DFT results

When Na substituting for Al (4-fold site) in Ca2Al2O5 (Ima2) (1 in 8) is calculated with r2SCAN (remark: doubtful: the moment doesn't fit the electron count, so bands are partly filled on this k-mesh), the total magnetic moment per cell is 1.778 Bohr magnetons and the maximum spin magnetic moment on a single atom is 0.450 Bohr magnetons.
We ran PBEsol on a substitutional cobalt impurity at the platinum site (CoPt) (site 5 of 5) in Cu5Pt7 (Pmm2, orthorhombic) (with 4.76% cobalt) (remark: doubtful) and found that its total magnetic moment per cell is 2.537 Bohr magnetons.
We ran PBEsol on a neutral lithium monovacancy (v(Li)) (site 2 of 3) in VLi3OF5 (P1, triclinic) (30-atom supercell) and found that its total magnetic moment per cell is 2 Bohr magnetons and its maximum spin magnetic moment on a single atom is 0.541 Bohr magnetons.
We ran MS1 on a neutral Ta vacancy in Ta4Co5Sb5 (I-4) (28-atom cell) and found that its total magnetic moment per cell is 2.999 Bohr magnetons and its maximum spin magnetic moment on a single atom is 1.029 Bohr magnetons.
When a substitutional germanium impurity at the arsenic site (GeAs) in Cd3AsI3 (Pm, monoclinic) (1 out of 4) is calculated with r2SCAN, the total magnetic moment per cell is 1 Bohr magnetons and the maximum spin magnetic moment on a single atom is 0.221 Bohr magnetons.
We ran r2SCAN on a neutral gallium monovacancy (VGa) in a sheet of GaBNP (32-atom supercell) (remark: doubtful) and found that its total magnetic moment per cell is 1 Bohr magnetons.
We ran WC on a substitutional iron impurity at the niobium site (FeNb) in cubic double perovskite NbAlSr2O6 (1 out of 4) and found that its total magnetic moment per cell is 3 Bohr magnetons and its maximum spin magnetic moment on a single atom is 2.292 Bohr magnetons.
We ran PBEsol on a neutral Mg-on-Cu antisite in MgH6Cu3O6Cl2 (P-3m1) (36-atom cell) and found that its total magnetic moment per cell is 5 Bohr magnetons and its maximum spin magnetic moment on a single atom is 0.633 Bohr magnetons.
When Ni substituting for Ag in AgBC4N4 (P-43m) (1 in 4) is calculated with PBEsol, the total magnetic moment per cell is 1 Bohr magnetons and the maximum spin magnetic moment on a single atom is 0.881 Bohr magnetons.
We ran LDA+U on a substitutional copper impurity at the magnesium site (CuMg) in wolframite-type WMgO4 (with 25% copper) and found that its total magnetic moment per cell is 1 Bohr magnetons and its maximum spin magnetic moment on a single atom is 0.724 Bohr magnetons.
When Sb substituting for Ge (site 1 of 2) in BeCdGe2As4 (I-4) (1 in 10) is calculated with r2SCAN (remark: doubtful: the moment doesn't fit the electron count, so bands are partly filled on this k-mesh), the total magnetic moment per cell is 0.630 Bohr magnetons and the maximum spin magnetic moment on a single atom is 0.054 Bohr magnetons.
When a substitutional vanadium impurity at the germanium site in GeS2 (I-42d, tetragonal) (1 out of 16) is calculated with LDA, the total magnetic moment per cell is 1 Bohr magnetons and the maximum spin magnetic moment on a single atom is 0.849 Bohr magnetons.
We ran HSE06 on Mn substituting for Cu in stannite Cu2CdSnSe4 (I-42m) (6.25% Mn) and found that its total magnetic moment per cell is 5.999 Bohr magnetons and its maximum spin magnetic moment on a single atom is 4.457 Bohr magnetons.
When S substituting for O (5-fold site) in LaFeO3 (Imma) (16.7% S) is calculated with HSE06, the total magnetic moment per cell is 10 Bohr magnetons and the maximum spin magnetic moment on a single atom is 4.105 Bohr magnetons.
We ran PBEsol on a neutral Ag vacancy in AgFeI4 (I-4) (30-atom cell) (remark: not the ground state) and found that its total magnetic moment per cell is 24 Bohr magnetons and its maximum spin magnetic moment on a single atom is 3.444 Bohr magnetons.
When Zr substituting for Gd in GdH2O2Cl (P21/m) (1 in 4) is calculated with HSE06, the total magnetic moment per cell is 22 Bohr magnetons and the maximum spin magnetic moment on a single atom is 6.957 Bohr magnetons.
We ran r2SCAN on neutral hydrogen in an interstitial position (H(i)) in double perovskite RuLa2LiO6 (40-atom supercell) (remark: not the ground state) and found that its total magnetic moment per cell is 11 Bohr magnetons and its maximum spin magnetic moment on a single atom is 1.717 Bohr magnetons.
When neutral antisite selenium on the antimony sublattice (SeSb) (site 3 of 4) in a sheet of Bi2Sb4SeTe8 (30-atom supercell) is calculated with PBEsol (remark: doubtful), the total magnetic moment per cell is 0.333 Bohr magnetons and the maximum spin magnetic moment on a single atom is 0.070 Bohr magnetons.
We ran PBEsol on a neutral fluorine monovacancy (VF) (site 4 of 4) in GaF3 (Cmcm, orthorhombic) (24-atom supercell) and found that its total magnetic moment per cell is 0.958 Bohr magnetons and its maximum spin magnetic moment on a single atom is 0.135 Bohr magnetons.
When neutral antisite phosphorus on the gallium sublattice (PGa) in AlGaPSb (P-4m2, tetragonal) (32-atom supercell) is calculated with HSEsol (remark: doubtful), the total magnetic moment per cell is 0.252 Bohr magnetons and the maximum spin magnetic moment on a single atom is 0.044 Bohr magnetons.
We ran r2SCAN on a neutral carbon monovacancy (VC) (site 1 of 2) in a sheet of ZnB2C8N8 (19-atom supercell) and found that its total magnetic moment per cell is 2 Bohr magnetons.
We ran r²SCAN+rVV10 on a substitutional phosphorus impurity at the selenium site (PSe) (site 2 of 6) in ordered In1.5Al0.5Se3 (Cm, monoclinic) (1 out of 18) and found that its total magnetic moment per cell is 1 Bohr magnetons and its maximum spin magnetic moment on a single atom is 0.523 Bohr magnetons.
When a substitutional lutetium impurity at the erbium site (LuEr) in ErH2O2Cl (P21/m, monoclinic) (1 out of 4) is calculated with PBEsol, the total magnetic moment per cell is 9 Bohr magnetons and the maximum spin magnetic moment on a single atom is 2.881 Bohr magnetons.
We ran PBEsol on a substitutional tantalum impurity at the calcium site (TaCa) in WCaO4 (C2/c, monoclinic) (1 out of 4) (remark: doubtful: it relaxed to a cell whose proportions differ from the given one's by over 8%) and found that its total magnetic moment per cell is 0.914 Bohr magnetons and its maximum spin magnetic moment on a single atom is 0.421 Bohr magnetons.